Computed values

compound & space group & system & method & strain energy Es [meV per atom] & average in-plane stress (σxx + σyy)/2 (tensile > 0) [GPa] \\
\hline
Mn2CoGe & P4/mmm & (001) plane strained biaxially by -3% & MACE-MPA-0 (machine-learned potential) & 9.832 & -4.198 \\